First-principles data

Calculations on Cs2Hg3Pb2S8 (space group P-1) with MACE-MPA-0 (machine-learned potential) yield a lowest Γ-point phonon frequency excluding acoustic modes (imaginary reported as negative) of 21.60 cm^-1.